DFT results

PBEsol with a finer k-mesh on r2SCAN+rVV10 geometries gives a shorted capacitor of tetragonal (P42/nmc) HfO2 (100) between O-ended RuO2(100) electrodes (8 cation planes thick, clamped to the polar phase's lattice, pseudocubic indices, fourfold axis in the plane along the polar phase's long axis, rutile RuO2 strained to fit the film, abrupt single-domain model) (remark: not checked against measurements; the film's middle turned polar; an electrode reconstructed; an energy is sensitive to spin; an electrode reconstructed in the reference capacitor) an E − E_polar for the same capacitor stack of -43 meV per formula unit.

LDA on r2SCAN+rVV10 geometries gives a short-circuited capacitor of (001)-oriented monoclinic HfO2 (space group P21/c) with (0001)-oriented ruthenium electrodes (8 cation planes thick, clamped to the polar phase's lattice, twofold axis a along the polar phase's long axis, hcp Ru strained to fit the film, abrupt single-domain model) (remark: not checked against measurements; the electrode is strained by up to 6.4%) an E − E_polar for the same capacitor stack of -29 meV per formula unit and a ΔE_interfaces+field relative to the polar capacitor of 0.16 J m-2.